DFT results

At the r2SCAN with a full core hole level, an O atom (neighbours In at 2.10 Å (which has 6 O), Ga at 2.13 Å (5 O), In at 2.17 Å (6 O), In at 2.18 Å (5 O)) in amorphous In-Ga-Zn-O (In:Ga:Zn = 3:2:1) (sample 3, generated by quenching, no defect introduced, smeared by 1 eV, energy axis anchored to the peak position measured for ZnO) (remark: not checked against measurements; a learned potential made the glass) shows a peak cross-section of the O K-edge absorption (1st of 3 peaks) of 1.15 Mb, a peak cross-section of the O K-edge absorption (2nd of 3 peaks) of 0.93 Mb and a peak cross-section of the O K-edge absorption (3rd of 3 peaks) of 0.81 Mb.
According to LAK with a full core hole on r2SCAN geometries, an O atom (of a hydroxyl; neighbours Ga at 2.05 Å (which has 5 O), Zn at 2.15 Å (4 O), In at 2.33 Å (5 O); H at 0.972 Å; 0.97 Å from the defect) at interstitial H (charge +1; as a hydroxyl; nearest metals Ga at 2.4 Å, Zn at 2.6 Å, In at 2.7 Å, Ga at 3.2 Å and Zn at 3.3 Å) in amorphous InGaZnO4 of low density (4.75 g/cm³) (1 eV broadening, energy scale calibrated to ZnO's measured peak) (remark: not checked against measurements; a learned potential made the glass; includes a lasting rearrangement of the glass) has a peak cross-section of the O K-edge absorption (1st of 2 peaks) of 1.55 Mb and a peak cross-section of the O K-edge absorption (2nd of 2 peaks) of 0.84 Mb.